First-principles data

With DFT-LDA, we obtain for anti-CdI2-type Ta2C (under 3 GPa) (remark: doubtful) a mean Fermi velocity of 4.019 10⁵ m/s.
Calculations on AuAg in P3m1, trigonal with DFT (PBEsol) (remark: doubtful) yield a mean Fermi velocity of 12.83 10⁵ m/s.
Calculations on L12 Cu3Au in Pm-3m, cubic (under 4 GPa) with DFT (PBEsol) (remark: doubtful) yield a mean Fermi velocity of 8.276 10⁵ m/s.
Calculations on fcc Ca (under 1.5 GPa) with WC yield a mean Fermi velocity of 3.291 10⁵ m/s.
With DFT (PBEsol), we obtain for TiTaSi2 in P4/mmm (on the lattice of TiTaAl2) (remark: doubtful) a mean Fermi velocity of 4.122 10⁵ m/s.
Calculations on IrHg2 in P4/mmm with r2SCAN meta-GGA (remark: doubtful) yield a mean Fermi velocity of 7.348 10⁵ m/s.
With WC, we obtain for Al2CuAg in P3m1, trigonal a mean Fermi velocity of 8.562 10⁵ m/s.
Calculations on α-Ti in P63/mmc (-2.4% biaxial strain in the (0001) plane, other dimensions held) with DFT (PBE) (remark: doubtful) yield a mean Fermi velocity of 2.579 10⁵ m/s.
With PBEsol+D3(BJ), we obtain for alpha′-Ag3In in Pm-3m a mean Fermi velocity of 12.66 10⁵ m/s.
Calculations on LaPb3 in Pm-3m with DFT (PBEsol) (remark: doubtful) yield a mean Fermi velocity of 5.219 10⁵ m/s.
Calculations on hcp Ag in P63/mmc (started as hcp) with DFT (PBEsol) (remark: doubtful) yield a mean Fermi velocity of 12.42 10⁵ m/s and an energy relative to the fcc structure of 4.30 meV/atom.
Calculations on D022 Al3V (+4.5% [110] uniaxial strain) with r2SCAN meta-GGA yield a mean Fermi velocity of 2.173 10⁵ m/s, an energy relative to the unstrained cell of 24.94 meV/atom and a uniaxial stress, positive in tension of 11.58 GPa.
Calculations on B2 AgCd with PBE+D3(BJ) (remark: doubtful) yield a mean Fermi velocity of 14.58 10⁵ m/s.
Calculations on TiHfN2 in P-6m2, hexagonal (fixed HfZrN2 cell) with r2SCAN meta-GGA (remark: doubtful) yield a mean Fermi velocity of 3.559 10⁵ m/s.
With AM05, we obtain for AlCuPt2 in I-4m2, tetragonal (remark: doubtful) a mean Fermi velocity of 6.599 10⁵ m/s.
With rev-vdW-DF2, we obtain for cubic ReO3 in Pm-3m, cubic (under 20 GPa) a mean Fermi velocity of 8.941 10⁵ m/s.
With r2SCAN meta-GGA, we obtain for SnCa in Cmcm, orthorhombic (remark: doubtful) a mean Fermi velocity of 4.006 10⁵ m/s.
Calculations on nickeline (NiAs) ((0001)-plane biaxial strain: -2%) with r2SCAN meta-GGA (remark: doubtful) yield a mean Fermi velocity of 6.126 10⁵ m/s.
Calculations on Sn3Cu in P4/mmm, tetragonal with DFT (PBE) (remark: doubtful) yield a mean Fermi velocity of 10.63 10⁵ m/s.
With DFT (PBEsol), we obtain for Ga2AgTi in P3m1, trigonal (remark: doubtful) a mean Fermi velocity of 2.524 10⁵ m/s.
Calculations on Sn2CuAg in P3m1, trigonal with r²SCAN+SOC (remark: doubtful) yield a mean Fermi velocity of 9.473 10⁵ m/s.
Calculations on L12 CuAu3 with DFT (PBEsol) yield a mean Fermi velocity of 8.936 10⁵ m/s, a Drude plasma energy (mean over directions) of 6.895 eV and a resistivity times mean free path, ρλ (mean over directions) of 11.04 10⁻¹⁶ Ω m².
Calculations on SnCuAg2 in I-4m2, tetragonal with r2SCAN meta-GGA (remark: doubtful) yield a mean Fermi velocity of 9.856 10⁵ m/s.
With DFT-LDA, we obtain for B2 CoAl in Pm-3m (remark: doubtful) a mean Fermi velocity of 2.969 10⁵ m/s.